Simulation summary

Q: What does DFT (PBEsol) give for the Pt contact on Ge(110) with 3 monolayers of ZnS in between?
A: The log10 DOS at mid-gap is 13.18 per eV and cm² and the work of separation is 1.23 J/m^2.

Q: What does DFT (PBEsol) give for the Pd contact on GaP(110) with 3 monolayers of Si in between?
A: The log10 DOS at mid-gap is 13.77 per eV and cm² and the work of separation is 2.76 J/m^2.

Task: estimate the DFT (PBEsol) result for Au on 2-plane MgSe on InP(110).
Answer: log10 DOS at mid-gap 13.31 per eV and cm², work of separation 0.999 J/m^2 and pinning factor S 0.31

Task: estimate the DFT (PBEsol) result for the Rh contact to InP(110) with 1 monolayers of interfacial MgS.
Answer: log10 DOS at mid-gap 13.75 per eV and cm², work of separation 1.26 J/m^2 and pinning factor S 0.49